Computed values

- CdS3Sn(11-20) surface in R-3, 13.2 Å thick film: DFT (PBE) surface energy 0.3 J m⁻²